Crystal & Case & Theory & Distance from the Ir atom to its nearest neighbour, S (charge +1) [Å] & Displacement of the Ir atom from the lattice site (charge +1) [Å] & Distance from the Ir atom to its nearest neighbour, S (charge 0) [Å] & Displacement of the Ir atom from the lattice site (charge 0) [Å] \\
\hline
greenockite (cadmium monosulfide) & iridium substituting for cadmium & r²SCAN+rVV10 & 2.31 & 0.03 & 2.37 & 0.02 \\